Simulation summary

* gas-phase ligand exchange NiCl2 + SiH3N(CH3)2 → Ni(N(CH3)2)Cl + SiH3Cl: transition-state theory with Eckart tunneling on r2SCAN-D4//ωB97X-D3(BJ) (remark: not checked against measurements; the pair may be trapped as a complex) log₁₀[k_∞(100 °C)/(cm³ molec⁻¹ s⁻¹)] -14.2, log₁₀[k_∞(200 °C)/(cm³ molec⁻¹ s⁻¹)] -14.2, log₁₀[k_∞(300 °C)/(cm³ molec⁻¹ s⁻¹)] -14.2, log₁₀[k_∞(400 °C)/(cm³ molec⁻¹ s⁻¹)] -14.1
* clean Ge(001)-(2×1) surface, band of the symmetric C-H stretch of CH3 bonded to Si (one mode per cell) at the reacting site after the step SiH3CH3(g) → SiH2CH3* + H* (at the two atoms of one dimer (bare Ge and bare Ge)), simulation cell of 2.6 nm²: r2SCAN+rVV10 (remark: the product may have lower forms) ν̃_harm 3007 cm^-1, anharmonic vibrational frequency in the Morse approximation 2878 cm^-1, harmonic band position after H → D exchange 2159 cm^-1
* bare (111)-oriented copper surface, C atom (in C6H5CoO; bonded to H, 2 C and Co; one of 5 alike) of the adsorbed product of the step CoCp(CO)2 → Co(C5H5)(CO)* + CO*, surface coverage 1.14 nm⁻²: r2SCAN ΔSCF on r2SCAN+rVV10 geometries (remark: not checked against measurements; not fully relaxed in its magnetic state; the product may have lower forms) core-level C 1s binding-energy shift (relative to C bonded to H, 2 C and Co in gaseous CoCp(CO)2, after adding the adsorbate-free surface's work function) -1.74 eV, initial-state part of the C 1s shift (relative to C bonded to H, 2 C and Co in gaseous CoCp(CO)2, after adding the adsorbate-free surface's work function) 0.59 eV, final-state (screening) part of the C 1s shift (relative to C bonded to H, 2 C and Co in gaseous CoCp(CO)2, after adding the adsorbate-free surface's work function) -2.33 eV
* Ti48Al12N40 in amorphous form, rapidly cooled from the liquid state: DFT-PBEsol (remark: a learned potential made the glass) typical nearest Al–Al distance 2.67 Å, typical separation between each Al atom and its closest N atom 1.98 Å, typical separation between each Al atom and its closest Ti atom 2.67 Å, typical nearest N–N distance 2.71 Å, typical separation between each N atom and its closest Ti atom 1.98 Å, typical nearest Ti–Ti distance 2.74 Å
* isolated Al atom adsorbed at the B-type ledge of Os(0001) (triangular microfacet geometry): transition-state theory on r2SCAN+rVV10 (remark: this method missed its lab check on barriers) hopping rate per path for step descent at 25 °C 1.7e+06 s⁻¹, hopping rate per path for step descent at 100 °C 3.3e+07 s⁻¹, hopping rate per path for step descent at 250 °C 9.5e+08 s⁻¹, hopping rate per path for step descent at 400 °C 6.2e+09 s⁻¹
* Si4O5N2/Si(001) interface, O atom (bonded to 1 B at 1.37 Å and 1 Si at 1.66 Å with an angle of 144°; bonded to the added B; 5.4 Å into the amorphous Si4O5N2 from the interface) at a Si dangling bond (backed by two N and one O) with B in place of the Si (charge 0; 4.0 Å into the amorphous Si4O5N2 from the interface) in a stack: r2SCAN ΔSCF on HSE06 geometries (remark: atoms' shifts narrowly missed their lab check; one small model of the interface) O 1s binding energy shift with respect to the same atom without the defect 0.11 eV
* N substituting for O at the 180° domain wall on (010) in ferroelectric orthorhombic (Pca2_1) HfO2, with the tetragonal pattern kept and the polar layers in register, at -2% biaxial strain across the polar axis, charge -1, defect at (0.25, 0.75, 0.25) of the non-polar parent's cell, 3-fold O site, one defect per 52 Å² of wall, wall moving with oxygen staying in its cation tetrahedron: HSE06 on r2SCAN+rVV10 geometries (remark: not checked against measurements) total barrier to moving the same area of domain wall with no defect present 0.136 eV
* acetic acid adsorbed on bare amorphous HfO2, adsorbed as the whole molecule, 0.84 per square nanometre: HSE06-D3//r2SCAN+rVV10 (remark: not checked against measurements; one small patch, and a learned potential made the glass; at best metastable, as a reacted form is lower in r2SCAN+rVV10) E_ads (negative for stable adsorption) -1.89 eV
* amorphous In-Zn mixed oxide with a molar In-to-Zn ratio of 2:1, In atom (bonded to 6 O at 2.12 to 2.30 Å) (the lower in coupling of 2 such), pristine, quenched model 8: LAK on r2SCAN geometries (remark: such values missed their lab check, which had only other elements; a learned potential made the glass) C_Q (e²qQ/h) of ¹¹⁵In 46 MHz
* alpha-Al2O3 in #167, vacancy–zinc defect pair (V_O–Zn_Al), global-minimum configuration found for each charge state: hybrid DFT (HSE06) (remark: not checked against measurements) ΔE^f (q = +1, E_F = E_v, hydrostatic, ΔV/V_0 = -1.5%) 139 meV, ΔE^f (q = +1, E_F = E_v, hydrostatic, ΔV/V_0 = +1.5%) -144 meV, strain-induced shift in formation energy under -2% in-plane biaxial strain on (001), q = +1, E_F = E_VBM 335 meV, strain-induced shift in formation energy under +2% in-plane biaxial strain on (001), q = +1, E_F = E_VBM -201 meV, ΔE_form (-1% strain, uniaxial stress ∥ [100], q = +1, E_F at VBM, most stable orientation) 18 meV, ΔE_form (+1% strain, uniaxial stress ∥ [100], q = +1, E_F at VBM, most stable orientation) -62 meV
* SiHCl3 adsorbed on Si-terminated MnP-type RhSi(011) (axes b < a < c) precovered with 12.6 Si per nm², 1.58 nm² cell: rev-vdW-DF2 (remark: this method missed its lab check on clean surfaces; the search may have missed a lower arrangement of the layer) adsorption energy (negative values indicate binding) -0.44 eV
* metal-insulator-metal structure with Pt(111) electrodes and an amorphous ZrO2 dielectric, O atom (bonded to 3 Zr at 2.04 to 2.16 Å; 4.5 Å into the amorphous ZrO2 from the electrode's outer plane) in a stack: r2SCAN ΔSCF (remark: atoms' shifts narrowly missed their lab check; one small model of the interface; the shift's zero is unsure by a few tenths of an eV) O 1s BE shift (reference: mean peak position in amorphous ZrO2, 3–5.5 Å from the metal) 0.08 eV